Calculated properties

## Mg2IrSn2 in I41/amd
r2SCAN results
solar absorptance of a flat surface: 48 %
localized surface plasmon resonance quality factor −ε_1/ε_2 at 633 nm: 0.00
reflectance R at λ = 633 nm: 42 %
luminous transmittance in daylight (10 nm film): 29 %
reflectance difference between polarizations at 633 nm: 0 points
ratio of the two largest principal plasma energies (smaller/larger): 1

## Pb3Sb2Se5Br2 in P-3m1, trigonal
a calculation of effective masses (r2SCAN on HSE06+D3's structure, without spin-orbit coupling) results
hole effective mass in the lightest direction: 0.53 m_0
highest hole effective mass in any crystal direction: 3.84 m_0
energy separation between the highest and second-highest valence bands at the VBM k-point: 0.39 eV
minimum energy separation to the next conduction band for states near the CBM: 0.43 eV
minimum VB1–VB2 splitting over states near the VBM: 0.14 eV

## NaAuTe in Cmme
r2SCAN+rVV10 results
mass per unit volume: 6.47 g/cm^3
energy above the convex hull of competing phases: 48 meV per atom
energy of cohesion: 3.02 eV atom⁻¹

## PbSnBF7 in Cc, monoclinic
r2SCAN results
mean atomic volume: 16.0 Å³/atom